1. tetragonal cupric oxide in P4₂/mmc, no. 131, +2.4% [001] uniaxial strain, lateral dimensions fixed: PBEsol ρ(300 K) 32 uOhm cm
2. RuCu2Al2 in Cm: PBEsol ρ(300 K) 32 uOhm cm
3. orthorhombic Pd₂Zr in Fddd, no. 70: r2SCAN ρ(300 K) 23 uOhm cm
4. TiWCu in P4/nmm: PBEsol ρ(300 K) 13 uOhm cm
5. hexagonal GaMo₂TiC₂ in P6₃/mmc, no. 194: PBEsol ρ(300 K) 43 uOhm cm
6. tetragonal HfLaAs in P4/nmm, no. 129: r2SCAN ρ(300 K) 42 uOhm cm
7. tetragonal AuPt in P4/mmm, no. 123, 1/1 superlattice: PBEsol ρ(300 K) 5 uOhm cm [measured: Au0.5Pt0.5 (alloy): resistivity 43.5 μΩ cm (quenched single-phase solid solution, approximate maximum near 50% Au)]
8. VSe in P-6m2: PBEsol ρ(300 K) 18 uOhm cm
9. Ag in Fm-3m, +3% biaxial strain in the (111) plane: r2SCAN ρ(300 K) 2 uOhm cm [measured: unstrained Ag (Fm-3m): resistivity 1.59 μΩ cm (bulk)]
10. Cu3Si in I4/mmm: PBEsol ρ(300 K) 6 uOhm cm [measured: Cu3Si (phase not stated): resistivity 53 μΩ cm (film, 293 K)]
11. cubic Ga₂Mg₆N in Fm-3m, no. 225: PBEsol ρ(300 K) 16 uOhm cm
12. tetragonal Ga₂CuCaGe in I4mm, no. 107: r2SCAN ρ(300 K) 12 uOhm cm
13. hexagonal GaHf₂C in P6₃/mmc, no. 194: PBEsol ρ(300 K) 17 uOhm cm
14. trigonal AlMoSi in P3₂12, no. 153, with the lattice vectors of TaAlSi: PBEsol ρ(300 K) 59 uOhm cm
15. tetragonal CuZrGe in P4/nmm, no. 129: PBEsol ρ(300 K) 14 uOhm cm
16. hexagonal Zn₃Ni₂IrZr₃ in P-62m, no. 189: PBEsol ρ(300 K) 56 uOhm cm
17. RuAu3 in Pm-3m, on the lattice of RuPt3: PBEsol ρ(300 K) 18 uOhm cm
18. TaIr2In in I4/mmm: PBEsol ρ(300 K) 27 uOhm cm
19. tetragonal In₄CuAu in I422, no. 97: PBEsol ρ(300 K) 10 uOhm cm
20. orthorhombic Mo₅Ta₃ in Fmmm, no. 69, with the lattice vectors of W₃Mo₅: PBEsol ρ(300 K) 4 uOhm cm
21. Mg2AuAg in Fm-3m: r2SCAN ρ(300 K) 5 uOhm cm
22. Sr3InO in Pm-3m, +2% biaxial strain in the (001) plane, other dimensions held: PBEsol ρ(300 K) 92 uOhm cm
23. tetragonal Al₂Ir₂La in I4/mmm, no. 139: r2SCAN ρ(300 K) 21 uOhm cm
24. NiRh2Zn3 in P4/mmm: r2SCAN ρ(300 K) 6 uOhm cm
25. tetragonal AlCuNi₂ in P4/mmm, no. 123: PBEsol ρ(300 K) 9 uOhm cm
26. trigonal Y₃SeS₂ in P-3m1, no. 164: r2SCAN ρ(300 K) 39 uOhm cm
27. orthorhombic RhPt₃Mo₄ in Cmm2, no. 35: r2SCAN ρ(300 K) 14 uOhm cm
28. tetragonal AlZnNi in P4₂/mmc, no. 131: PBEsol ρ(300 K) 6 uOhm cm
29. ZrCuZn2 in F-43m, on the lattice of ZrAuZn2: r2SCAN (remark: doubtful) ρ(300 K) 30 uOhm cm
30. hexagonal Mo₃Ti₃Ge₂Si in P-62m, no. 189: r2SCAN (remark: doubtful) ρ(300 K) 115 uOhm cm
31. Ta2WGeSi5 in C2: r2SCAN ρ(300 K) 36 uOhm cm
32. face-centered cubic platinum, ε_biax = +2.25% in the (111) plane: PBEsol ρ(300 K) 8 uOhm cm [measured: unstrained Pt (cubic, Fm-3m): resistivity 10.5 μΩ cm (293 K)]